{"formula": "Al(IO3)3", "sg": "#173", "xc": "r2SCAN, static, by perturbation theory", "powder's static d [pm/V]": 11.25, "largest static d for like polarisations [pm/V]": 13.44}
{"formula": "K2NaSbS3", "sg": "#9", "xc": "r2SCAN, static, by perturbation theory", "powder's static d [pm/V]": 7.25, "largest static d for like polarisations [pm/V]": 16.55}